Calculated properties

Formula	Symmetry	Theory	Calculated bandgap [eV]
BaEuAg2Cu2Ge4	C222	HISS	0.00
Rb3BiAs6Se12	P-3	PBEsol	1.38